Calculated properties

Within PBEsol, In3GaAs2N2 in Pm is found to have a density of 6.213 g/cm³, a mean distance to the nearest neighbour of 2.218 Å, a lattice constant a of 9.052 Å, a lattice constant b of 3.799 Å, a lattice constant c of 9.222 Å and a β of the conventional cell of 93.67 °. yttrium scandium tantalum oxide (YScTa₂O₈) in P1 was studied in PBEsol, where its density equals 7.628 g/cm³, its mean distance to the nearest neighbour equals 2.021 Å, its lattice constant a equals 5.065 Å, its lattice constant b equals 5.121 Å, its lattice constant c equals 5.292 Å and its mean distance from Y to its 7 nearest neighbours equals 2.265 Å. MgCd3Zn2S6 in C2 was studied in PBEsol, where its density equals 4.221 g/cm³, its mean distance to the nearest neighbour equals 2.409 Å, its lattice constant a equals 5.613 Å, its lattice constant b equals 17.10 Å, its lattice constant c equals 5.611 Å and its β of the conventional cell equals 90.06 °. Within PBEsol, Na₂Ag₂Sb₄Se₇S in Cm is found to have a density of 5.875 g/cm³, a mean distance to the nearest neighbour of 2.804 Å, a lattice constant a of 14.01 Å, a lattice constant b of 8.112 Å, a lattice constant c of 8.139 Å and a β of the conventional cell of 125.4 °. cesium rubidium oxide (Cs₅RbO₆) in Imm2 was studied in PBEsol, where its density equals 4.717 g/cm³, its mean distance to the nearest neighbour equals 2.192 Å, its lattice constant a equals 6.301 Å, its lattice constant b equals 12.81 Å, its lattice constant c equals 7.381 Å and its mean distance from Cs to its 6 nearest neighbours equals 2.961 Å. RuCoIrNiSi8 in Pmm2 was studied in PBEsol, where its density equals 6.362 g/cm³, its mean distance to the nearest neighbour equals 2.335 Å, its lattice constant a equals 3.833 Å, its lattice constant b equals 5.591 Å, its lattice constant c equals 7.741 Å and its mean distance from Co to its 8 nearest neighbours equals 2.311 Å. Within PBE, calcium lead antimonide (Ca₂Pb₃Sb₃) in P4̄m2 is found to have a density of 7.540 g/cm³, a mean distance to the nearest neighbour of 3.428 Å, a lattice constant a of 4.846 Å, a lattice constant c of 10.01 Å and a mean distance from Sb to its 12 nearest neighbours of 3.466 Å. YInSc4N6 in Cmmm was studied in LDA, where its density equals 5.517 g/cm³, its mean distance to the nearest neighbour equals 2.198 Å, its lattice constant a equals 4.545 Å, its lattice constant b equals 13.63 Å, its lattice constant c equals 4.545 Å and its mean distance from Y to its 6 nearest neighbours equals 2.294 Å.